Simulation summary

* an extra Li atom in amorphous SiOₓ with x = 1.5, Fermi level at mid-gap: r2SCAN+rVV10 on r2SCAN geometries (remark: not checked against measurements; the glass is a bond-switching model) energetically favored charge state 1 e
* amorphous In-Ga-Zn-O (In:Ga:Zn = 2:2:1), O atom (bonded to 2 In and 2 Ga; 2.93 Å from the defect) at interstitial H (charge -1; as H on metal; nearest metals Ga at 1.5 Å, Ga at 2.5 Å, In at 2.6 Å, In at 3.0 Å and In at 3.1 Å): r2SCAN (remark: such values missed their lab check; a learned potential made the glass; usually not the lowest form at this charge; includes a lasting rearrangement of the glass) electric quadrupole coupling constant C_Q of the O-17 nucleus -3.70 MHz, EFG asymmetry parameter η 0.67
* 4H-SiC, nitrogen-oxygen pair (N_C–O_C), 4H polytype, +1 charge state, C site with 4 Si neighbors at 1.89 Å: r2SCAN (remark: such values missed their lab check; the frozen core may make Si's shifts 10 to 20% too large) initial-state Si 2p core-level binding energy shift relative to the pristine crystal for an atom 1.8 Å from the defect center 1.16 eV, initial-state Si 2p BE shift vs. the perfect crystal (avg. of 2 atoms, 2.2 Å from defect center) 0.69 eV, initial-state Si 2p BE shift vs. the perfect crystal (avg. of 2 atoms, 2.5 Å from defect center) 1.23 eV, initial-state Si 2p core-level binding energy shift relative to the pristine crystal for an atom 3.1 Å from the defect center 0.64 eV, initial-state Si 2p core-level binding energy shift relative to the pristine crystal for an atom 3.7 Å from the defect center 0.04 eV
* ordinary near-interfacial Si–Si bond in a SiO2-on-Si0.75Ge0.25(001) stack (Si0.75Ge0.25 strained to a∥ = a_Si), 1.6 Å into the Si0.75Ge0.25 from interface 1, total charge +1, reaction: Si-H-Si → Si-Si + H on a nearby anion: HISS + transition-state theory with a kT/h prefactor (remark: one path at one site in one model; the products have a lower arrangement; not checked against measurements) zero-point-corrected log10 of the reverse reaction rate in s⁻¹ at 125 °C 1.0, zero-point-corrected log10 of the reverse reaction rate in s⁻¹ at 400 °C 6.1
* a-Si3N4 surface bearing 4.3 NH2 groups and 4.3 NH groups per nm², reaction [C5H7O2]* + Ru(C6H6)(chd) → [C5H7O2]Ru(C6H6)* + chd (Ru(C6H6)(chd) = (benzene)(1,3-cyclohexadiene)ruthenium) at a full inhibitor layer of acetylacetone (enol) (bound by Hacac + NH2* → C5H7O2* + NH3; 3.4 per nm²), in-plane cell area 1.16 nm²: rev-vdW-DF2//r2SCAN+rVV10 (remark: not checked against measurements; its edge-sharing tetrahedra may be unusually reactive; one patch of a glass that a learned potential made; the slab has a lower form) reaction energy from the separated reactants to the separated products 2.74 eV
* amorphous In-Zn oxide (In:Zn = 1:3), In atom (bonded to 6 O; 3.45 Å from the defect) at an O vacancy holding two H (charge 0; as two H on metals; the missing O was bonded to 1 In and 3 Zn; nearest metals Zn at 2.1 Å, Zn at 2.1 Å, Zn at 2.3 Å, In at 2.3 Å and Zn at 3.2 Å): HSE06 on r2SCAN geometries (remark: such values missed their lab check, which had only other elements; a learned potential made the glass) C_Q(¹¹⁵In) -147 MHz
* an O vacancy in amorphous In-Zn oxide (In:Zn = 1:1), 162-atom sample no. 7: HSE06 (relaxed in HSE06) (remark: a learned potential made the glass; not checked against measurements; corrected for the glass's own relaxation) long-range Em from the lowest-energy site in the +2 charge state 1.43 eV
* C (space group Fd-3m, #227), hydrogen in an interstitial position, overall spin moment 0 μB when the defect charge is +1, 1 μB when it is 0: HSE06 (remark: such values missed their lab check) full width at half maximum of the emission band at 0 K for electron capture at charge +1 0.90 eV
* gas-phase dissociative ionization e⁻ + SbEt3 → SbEt2 + C2H5⁺ + 2 e⁻: B2GP-PLYP-D3(BJ)//ωB97X-D3(BJ) (remark: not checked against measurements) thermochemical onset at 0 K 10.41 eV
* gadolinium-doped wurtzite Al0.75Sc0.25N (12.5% of cation sites), 0 GPa, Al30Sc12Gd6N48 quasirandom supercell, single configuration: HSE06 (remark: not checked against measurements) a 3.326 Å, unit-cell dimension along the c axis 5.058 Å
* amorphous SiO2 with 4.1 OH/nm², inhibitor layer of 1,3-diisopropylimidazol-2-ylidene (bound by IiPr + H* → C9H17N2*), in-plane cell area 1.45 nm²: r2SCAN+rVV10 (remark: this method missed its lab check on layers' densities and losses; one more molecule would fit; one patch of a glass that a learned potential made; the slab has a lower form) saturation coverage θ_sat (filled until no sites remain or further molecules gain over 0.6 eV less than the first) 0.7 molecules per nm²
* amorphous InGaZnO4 (cooled at 3 K/ps), Ga atom (bonded to 5 O; 3.94 Å from the defect) at interstitial H (charge -1; as a hydroxyl; nearest metals Zn at 2.5 Å, Ga at 2.7 Å, Ga at 2.8 Å, Zn at 2.8 Å and In at 2.9 Å): HSE06 on r2SCAN geometries (remark: such values missed their lab check; a learned potential made the glass; metals trap two of the electrons, and in HSE06 such forms are almost never as stable as charge +1) ⁷¹Ga NMR quadrupolar coupling parameter C_Q 22.2 MHz
* InGaZnO4 (R3m) doped with niobium to 7.7×10²⁰ atoms/cm³ (6.25% of the gallium sites), Ga/Zn layer-ordered crystal, periodic neutral dopants on Cs sites, pristine r2SCAN cell, no SOC: LAK on r2SCAN geometries (remark: the same calculation in HSE06 missed its lab check; another form is close in energy, and other methods may prefer it) optical bandgap increase with EF raised rigidly in the undoped host bands to give the same electron count 0.979 eV, optical effective mass of the undoped host in the rigid-band approximation at the same electron concentration 0.394 m0, unscreened free-carrier plasma energy from rigid filling of the undoped host's conduction bands to the same electron concentration 1.64 eV
* aqueous etching reaction in which HF acts with ethanoic acid to split the Si–N bond of Si(NHSiH3)2(OH)-NHSiH3 (a model cluster for Si3N4), 3 extra explicit H2O, [preassociated etchant] = 1 M, associative mechanism: LC-ωPBE-D3(BJ)/SMD//B3LYP-D4 (remark: this method missed its lab check; the change with temperature is unreliable; ωB97M-V's Si-N barriers are far below those from measured etch rates) log₁₀(k_TST/s⁻¹) per bond (80 °C, [preassociated etchant] = 1 M) 5.8
* W on In's site with added H near the interface of amorphous Al2O3 on bixbyite In2O3(001), 6.6 Å into the bixbyite In2O3 from interface 1: HSE06 (remark: one site in one model; the passivant doesn't stay bonded at the defect) net spin moment, q = +2 2 μB, largest atomic Hirshfeld spin population, on W, charge state +2 1.49 μB
* gaseous CuH2⁺, singlet, rearranged, cation of: copper dihydride: ωB97X-D3(BJ) d_min(Cu–H) 1.786 Å, angle between two Cu–H bonds 25 degrees